DFT results

revPBE gives the (11-20) face of Si<sub>2</sub>CGe in R3m, #160 (5.0 Å thick film) (remark: doubtful: it includes the strain energy of another functional's geometry) a surface energy per unit area of 0.5 J/m^2.

DFT-LDA gives ordered Sc<sub>0.5</sub>Ga<sub>0.5</sub>N in P3m1, #156 a computed bandgap of 2.1 eV.

DFT (PBEsol) gives AlGaB<sub>3</sub>N<sub>2</sub>P<sub>3</sub> in Cm, #8 a DOS within ~0.4 eV of E<sub>F</sub> of 0.126 states/eV per atom.

HSE03 gives the (100) face of orthorhombic MgGeN<sub>2</sub> (5.5 Å thick film) an electron affinity (EA) of 3.1 eV.